DFT results

When Pb on Hf's site in monoclinic HfO2 [P21/c] (charge +1, spin 1/2, about C1 symmetry, nucleus: O with 2 Hf at 2.05 to 2.16 Å and 1 Pb at 2.10 Å, 2.85 Å from the atom with the most spin) is calculated with PBEsol on HSE06 geometries, the isotropic ¹⁷O hyperfine coupling a is -2.36 MHz, the axial ¹⁷O hyperfine coupling b (A∥ = a + 2b) is -7.32 MHz, the quadrupole coupling eQVzz/h of ¹⁷O is -4.04 MHz and the net spin on the atom (in its Voronoi cell) is 0.045 electrons.